Calculated properties

* ordered PdTeSe0.5S0.5 (space group P3m1), N-for-Se substitution (N_Se) (site 2 of 2), on 1 of 6 sublattice sites: DFT (LDA) (remark: doubtful: it includes the strain energy of another functional's geometry) substitution energy 2.96 eV
* MgZnO2 (space group C2/m), Cl substituting for O (next to 3 Mg and 3 Zn), 1 in 16: DFT-PBEsol substitution energy 4.84 eV
* SrAl4 (space group I4/mmm), Y substituting for Sr, 1 in 5: PET-OMat-S (machine-learned potential) substitution energy 0.07 eV
* CGe2Si5 (space group R3m), Ga-for-Ge substitution (Ga_Ge) (site 2 of 2), on 1 of 8 sublattice sites: DFT-PBE substitution energy 0.37 eV
* Y2CdS4 (space group I41/amd), Tl-for-Cd substitution (Tl_Cd), on 1 of 4 sublattice sites: MACE-MPA-0+D3(BJ) (machine-learned potential) substitution energy 0.89 eV
* ordered Sc0.75Al0.25N (space group Cmmm), S-for-N substitution (S_N) (next to 1 Al and 5 Sc), on 1 of 16 sublattice sites: AM05 (remark: doubtful: it includes the strain energy of another functional's geometry) substitution energy 1.68 eV
* zinc germanium nitride (space group P3m1), Fe-for-Ge substitution (Fe_Ge), on 1 of 9 sublattice sites: r2SCAN+rVV10 substitution energy 0.36 eV
* MgZnSiO4 (space group I212121), Al-for-Zn substitution (Al_Zn), on 1 of 4 sublattice sites: PW91 (remark: doubtful: it includes the strain energy of another functional's geometry) substitution energy -0.89 eV
* KMgAs (space group Pmmn), Li-for-Mg substitution (Li_Mg), biaxially strained by -3% in the ordered crystal's own (100) plane, 1 out of 8: SevenNet-l3i5+D3(BJ) (machine-learned potential) substitution energy 0.24 eV
* MgZn2O3 (space group P3m1), La-for-Mg substitution (La_Mg) (site 1 of 2), on 1 of 6 sublattice sites: DFT-PBEsol substitution energy 0.24 eV
* MgAu2PbSn2 (space group R3m), Cd-for-Pb substitution (Cd_Pb), on 1 of 4 sublattice sites: DFT-PBE (remark: doubtful: it includes the strain energy of another functional's geometry) substitution energy -0.14 eV
* InAg3O2 (space group R-3m), Ni substituting for In, 1 in 4: DFT (LDA) (remark: doubtful: it includes the strain energy of another functional's geometry) substitution energy 0.45 eV
* Pd2Si (space group Fm-3m), Ag substituting for Pd, 1 in 16: DFT-r2SCAN substitution energy 1.65 eV
* zinc-blende aluminum nitride, Ge-for-Al substitution (Ge_Al), on 1 of 27 sublattice sites: PET-OMat-S (machine-learned potential) substitution energy 2.54 eV
* ordered Al0.2Sc0.8N (space group I4/m), O-for-N substitution (O_N) (next to 2 Al and 4 Sc), on 1 of 15 sublattice sites: DFT-PBEsol substitution energy -3.11 eV
* Mg3CdZn2O6 (space group P3m1), N-for-O substitution (N_O) (site 4 of 6), on 1 of 18 sublattice sites: DFT-PBE substitution energy 4.41 eV
* indium antimonide (space group P3m1), Pb-for-In substitution (Pb_In), on 1 of 18 sublattice sites: DFT-PBE (remark: doubtful: it includes the strain energy of another functional's geometry) substitution energy 0.68 eV
* Cu2Bi2Al2S3Cl8 (space group P63/m), Sb-for-Bi substitution (Sb_Bi), on 1 of 4 sublattice sites: PET-OMat-S (machine-learned potential) (remark: doubtful: it includes the strain energy of another functional's geometry) substitution energy 0.38 eV
* ordered Mg0.25Zn0.75Te (space group Pmm2), Sb-for-Zn substitution (Sb_Zn) (site 2 of 2), on 1 of 12 sublattice sites: DFT-r2SCAN substitution energy 2.90 eV
* Ga2AlAs3 (space group P3m1), Te-for-As substitution (Te_As) (next to 3 Al and 1 Ga), on 1 of 12 sublattice sites: DFT-PBEsol (remark: doubtful) substitution energy 0.86 eV
* GaB2P3 (space group P3m1), Si-for-P substitution (Si_P) (next to 1 B), on 1 of 12 sublattice sites: DFT-PBE (remark: doubtful: it includes the strain energy of another functional's geometry) substitution energy 1.05 eV
* ordered Hf0.5Zr0.5Se2 (space group P-3m1), I-for-Se substitution (I_Se) (site 4 of 4), on 1 of 24 sublattice sites: PBE+D3(BJ) substitution energy 0.02 eV
* δ-hafnium nitride, C-for-N substitution (C_N), on 1 of 27 sublattice sites: DFT-r2SCAN (remark: doubtful) substitution energy 1.02 eV
* CaIn2 (space group P63/mmc), Sc substituting for Ca, 1 in 12: SCAN (remark: doubtful: it includes the strain energy of another functional's geometry) substitution energy 0.87 eV
* Sr3P4 (space group Cc), S-for-P substitution (S_P) (8-fold site), on 1 of 16 sublattice sites: DFT-r2SCAN substitution energy -0.19 eV
* PdTa2N3Br3 (space group Cm), Te-for-Br substitution (Te_Br) (site 3 of 3), on 1 of 9 sublattice sites: SevenNet-0+D3(BJ) (machine-learned potential) substitution energy 1.18 eV
* Sc2O2Se (space group I4/mmm), Cl-for-Se substitution (Cl_Se), on 1 of 5 sublattice sites: r2SCAN+SOC substitution energy -0.11 eV
* MgZnSi2N4 (space group P21), S substituting for N (site 2 of 4), 1 in 16: DFT-PBE substitution energy 3.32 eV
* CrMo3C2N2 (space group P-3m1), S substituting for N, 1 in 8: LAK (remark: doubtful: it includes the strain energy of another functional's geometry) substitution energy 1.56 eV
* GaSe, Si substituting for Ga in a sheet, 1 in 18: DFT-PBE substitution energy 1.73 eV
* Li3LaCSe (space group Cm), P-for-Se substitution (P_Se), on 1 of 4 sublattice sites: vdW-DF-cx (remark: doubtful: it includes the strain energy of another functional's geometry) substitution energy 1.94 eV
* In2GaP3 (space group P3m1), Sn substituting for In (site 2 of 2), 1 in 8: DFT-PBEsol substitution energy 0.92 eV